Computed values

When Ca<sub>15</sub>Eu(O<sub>2</sub>)<sub>16</sub> [I4/mmm, No. 139] is calculated with r2SCAN, the formation energy is -2.07 eV/atom.

We ran r2SCAN+rVV10 on BaSnN<sub>2</sub> [P2<sub>1</sub>2<sub>1</sub>2<sub>1</sub>, No. 19] and found that its volume is 18.2 Å³/atom.

When BaCu<sub>2</sub>O<sub>4</sub> [I4<sub>1</sub>/a, No. 88] is calculated with HSE06, the calculated band gap is 2.26 eV.

When the (051) surface of La2Th [Immm] is calculated with r2SCAN+rVV10, the surface energy is 0.99 J/m2.

When Ti<sub>3</sub>Au<sub>2</sub>N<sub>2</sub> [P-3m1, No. 164] is calculated with r2SCAN, the magnetic moment is 0.17 μB/atom.

We ran r2SCAN on Ba₃₅GdGe₁₅SiO₄ [Pm] and found that its calculated band gap is 0.13 eV.

When Ta2NbC2P [P63/mmc] is calculated with r2SCAN, the magnetic moment is 0.00 μB/atom.

We ran r2SCAN+U on the (221) Li<sub>2</sub>FeAlO<sub>4</sub> surface [C222<sub>1</sub>, No. 20] (remark: may be polar) and found that its surface energy is 1.41 J/m2.